zircon-type HfO4Si, K on the Si site by r2SCAN meta-GGA => unpaired electrons (charge -3) 0.0, local moment on the K atom (charge +2, in its PAW sphere) 0.00 μB, local moment on the K atom (charge 0, in its PAW sphere) -0.01 μB
cubic Al3As4In [P-43m, No. 215], Ge on the As site, an ordered alloy by r2SCAN meta-GGA => unpaired electrons (charge 0) 1, unpaired electrons (charge -1) 0.0, local moment on the Ge atom (charge 0, in its PAW sphere) 0.19 μB
wurtzite BeO [P63mc, No. 186], Cr at an interstitial site by r2SCAN meta-GGA (remark: a lower state may be missing) => unpaired electrons (charge -4) 2, local moment on the Cr atom (charge +4, in its PAW sphere) 1.82 μB, local moment on the Cr atom (charge +3, in its PAW sphere) 2.53 μB, local moment on the Cr atom (charge +2, in its PAW sphere) 1.66 μB, local moment on the Cr atom (charge +1, in its PAW sphere) 0.84 μB, local moment on the Cr atom (charge -2, in its PAW sphere) 1.98 μB
sphalerite SeZn, Mn on the Zn site by r2SCAN meta-GGA => unpaired electrons (charge 0) 5, local moment on the Mn atom (charge 0, in its PAW sphere) 4.37 μB
cubic Al8As7Sb [F-43m, No. 216], Cu on the Al site, an ordered alloy, on the 16e site with 3 As + 1 Sb neighbours at a mean 2.49 Å by r2SCAN meta-GGA (remark: the spin is unsure) => unpaired electrons (charge 0) 2, unpaired electrons (charge -1) 1, unpaired electrons (charge -2) 0.0
tetragonal AlInP2 [P-4m2, No. 115], C at an interstitial site by r2SCAN meta-GGA (remark: the spin is unsure; a lower state may be missing) => unpaired electrons (charge +2) 0.0, unpaired electrons (charge +1) 1, unpaired electrons (charge -1) 1, local moment on the C atom (charge +1, in its PAW sphere) 0.32 μB, local moment on the C atom (charge -1, in its PAW sphere) 0.34 μB
triclinic Ge4S3Se [P-1, No. 2], Ti on the Ge site, an ordered alloy, on the 2i site with 3 S neighbours at a mean 2.44 Å by r²SCAN+rVV10 (remark: the spin is unsure) => unpaired electrons (charge +2) 0.0, unpaired electrons (charge +1) 1, unpaired electrons (charge 0) 2, unpaired electrons (charge -2) 2, local moment on the Ti atom (charge +1, in its PAW sphere) 0.88 μB, local moment on the Ti atom (charge 0, in its PAW sphere) 1.40 μB
cubic Al3GaP4 [P-43m, No. 215], Ge on the P site, an ordered alloy by r2SCAN meta-GGA (remark: the spin is unsure) => unpaired electrons (charge +1) 2, unpaired electrons (charge 0) 1, unpaired electrons (charge -1) 0.0, local moment on the Ge atom (charge +1, in its PAW sphere) 0.43 μB
antimonselite (Sb2Se3), Cu on the Sb site, on the 4c site with 5 Se neighbours at a mean 2.84 Å by r²SCAN+rVV10 (remark: the spin is unsure) => unpaired electrons (charge +2) 0.0, unpaired electrons (charge 0) 0.0, unpaired electrons (charge -1) 1, unpaired electrons (charge -2) 0.0
cubic O3Sc2 [Ia-3, No. 206], W on the Sc site, on the 8a site with 6 O neighbours at a mean 2.12 Å by r2SCAN meta-GGA (remark: the spin is unsure) => unpaired electrons (charge -2) 1
Cu2O [Pn-3m], vanadium (V, which isn't a vacancy) on Cu's site by r2SCAN meta-GGA => unpaired electrons (charge +2) 2, unpaired electrons (charge +1) 3, unpaired electrons (charge -1) 3, local moment on the V atom (charge +2, in its PAW sphere) 1.99 μB, local moment on the V atom (charge +1, in its PAW sphere) 2.19 μB, local moment on the V atom (charge -1, in its PAW sphere) 2.08 μB
tetragonal perovskite O3PbTi, Co at an interstitial site by r2SCAN meta-GGA (remark: a lower state may be missing) => unpaired electrons (charge 0) 1
rhombohedral YOF [R-3m], Ir on Y's site by r2SCAN meta-GGA (remark: the spin is unsure) => unpaired electrons (charge -2) 0.0, local moment on the Ir atom (charge +4, in its PAW sphere) 0.87 μB, local moment on the Ir atom (charge +3, in its PAW sphere) 0.53 μB, local moment on the Ir atom (charge +1, in its PAW sphere) 0.66 μB, local moment on the Ir atom (charge 0, in its PAW sphere) 1.35 μB, local moment on the Ir atom (charge -1, in its PAW sphere) 0.78 μB
monoclinic Al7N8Sc [Cm, No. 8], Au on the Al site, an ordered alloy, on the 2a site with 4 N neighbours at a mean 1.91 Å by r2SCAN meta-GGA (remark: the spin is unsure) => unpaired electrons (charge +1) 1, unpaired electrons (charge -1) 1, unpaired electrons (charge -2) 0.0, local moment on the Au atom (charge +1, in its PAW sphere) 0.21 μB, local moment on the Au atom (charge -1, in its PAW sphere) 0.27 μB
luzonite Ga3AlAs4 [P-43m], interstitial Co, an ordered alloy by r2SCAN meta-GGA (remark: a lower state may be missing) => unpaired electrons (charge +1) 2, unpaired electrons (charge 0) 1, unpaired electrons (charge -1) 0.0, local moment on the Co atom (charge +1, in its PAW sphere) 1.82 μB, local moment on the Co atom (charge 0, in its PAW sphere) 1.19 μB
triclinic Ge4SSe3 [P-1, No. 2], vanadium on the Ge site, an ordered alloy, on the 2i site with 1 S + 2 Se neighbours at a mean 2.53 Å by r²SCAN+rVV10 => unpaired electrons (charge +1) 2, unpaired electrons (charge 0) 3, local moment on the V atom (charge +1, in its PAW sphere) 2.24 μB, local moment on the V atom (charge 0, in its PAW sphere) 2.49 μB